Simulation summary

compound & space group & system & functional & remark & result \\
\hline
hydrogen-covered Si$_{0.75}$Ge$_{0.25}$ (001) surface with 2×1 periodicity, apart from the reaction site, with in-plane lattice constrained to silicon (ε = −1.0%) & - & reaction SiHCl3(g) → SiHCl2* + Cl* (dissociative adsorption) at the two atoms of one dimer (bare Ge and bare Ge), lateral cell area of 2.36 nm² & transition-state theory on rev-vdW-DF2//r2SCAN+rVV10 & r2SCAN+rVV10 missed its lab check on barriers; one random arrangement of the alloy & log10 of the reaction rate per free site in s⁻¹ from the gas at 1 Torr and 400 °C -0.2; log10 of the reaction rate per free site in s⁻¹ from the gas at 1 Torr and 600 °C 0.2; log10 of the reaction rate per free site in s⁻¹ from the gas at 1 Torr and 800 °C 0.4; log10 of the reaction rate per free site in s⁻¹ from the gas at 1 Torr and 1000 °C 0.6; log10 k (s⁻¹) for barrier crossing from the adsorbed state, 400 °C 8.3; log10 k (s⁻¹) for barrier crossing from the adsorbed state, 600 °C 9.1 \\
diamond cubic Si & Fd-3m & interstitial Sc, charge +2, spin 1/2, about C3v symmetry, nucleus: Si with 4 Si at 2.33 to 2.35 Å, 4.82 Å from the atom with the most spin & r2SCAN on HSE06 geometries & the isotropic part lacks core polarization & isotropic hyperfine constant a(²⁹Si) -18.4 MHz; silicon-29 dipolar hyperfine coupling constant (A∥ − A$_{iso}$)/2 -0.02 MHz \\
wurtzite AlN & P63mc & P on Al's site, neutral & r2SCAN & - & P self-force constant along the softest principal axis 18.1 eV/Å²; intermediate principal on-site spring constant k$_{mid}$ of phosphorus 18.1 eV/Å²; P self-force constant along the stiffest principal axis 26.0 eV/Å² \\
2H-MoSe2 & P63/mmc & Hf on Mo's site, in the growth that favours it most, with chemical potentials relative to the elements of -2.36 eV for Hf and 0 eV for Mo & r2SCAN+rVV10 with HSE06 band edges & a lower state may be missing; not checked against measurements & defect formation energy of the 0 charge state for E$_F$ at the valence band edge 1.62 eV \\
wurtzite Al0.75Sc0.25N with Ca on 2.08% of the cation sites and Si on 2.08% of the cation sites & - & stress-free, one quasi-random Al34Sc12SiCaN48 cell & r2SCAN+rVV10 & this method missed its lab check & ordinary component of the high-frequency dielectric tensor, E ⊥ c 4.82; electronic dielectric constant along [0001] 5.02 \\
step in which adsorbed MoO$_2$(CH$_3$)F and adsorbed H react to give adsorbed MoO$_2$F and adsorbed CH$_4$ on Mo(110) & - & - & r2SCAN+rVV10//rev-vdW-DF2 & the same calculation in rev-vdW-DF2 missed its lab check; the saddle is only one stage's, and another may be higher; DFT didn't follow the whole path & barrier height from the separately adsorbed reactants 0.83 eV \\
gas-phase dissociation PhOMe⁺ → C7H7O⁺ (SMILES [CH2]Oc1ccccc1) + H & - & parent molecule: anisole & ωB97M-V//ωB97X-D3(BJ) & not checked against measurements & energy of dissociation at 0 K 2.91 eV \\
TiSi(210) surface step from NH$_3$* + Cl* to NH$_2$* + HCl* (reaction on the Si-terminated slab, bulk cell b < c < a) & - & - & harmonic transition-state theory on RPBE//rev-vdW-DF2 & - & log10 of the reverse rate coefficient in s⁻¹ per surface site at 300 °C, for unit coverages of the reacting species 12.2 \\